Computed values

Formula & Case & Theory & Remark & ¹¹⁵In C_Q [MHz] \\
\hline
non-crystalline InGaZnO$_{4}$ formed by cooling at 3 kelvin per picosecond & In atom (bonded to 5 O; 3.02 Å from the defect) at an O vacancy (charge 0; the missing O was bonded to 2 In, 1 Ga and 1 Zn; nearest metals Zn at 1.5 Å, In at 1.9 Å, Ga at 2.1 Å, In at 3.0 Å and Ga at 3.6 Å) & LAK on r²SCAN geometries & such values missed their lab check, which had only other elements; a learned potential made the glass; includes a lasting rearrangement of the glass; the sign means little, as η is near 1 & -293 \\